At the HSE level, H_i near the pseudomorphic Si0.5Ge0.5/Si(001) interface (z = 7.4 Å into Si0.5Ge0.5 from interface 1, at charge +1 1 Ge and 1 Si neighbours, at charge -1 1 Si neighbours) (remark: one site in one model; a metastable level; this method missed its lab check; includes rebonding) shows a vertical transition level relative to the valence band maximum of Si0.5Ge0.5, q = +1 → 0 of 0.58 eV, a reorganization energy in the final charge state, q = +1 → 0 of 0.06 eV and a ΔQ (+1/0) of 6.0 amu^½ Å.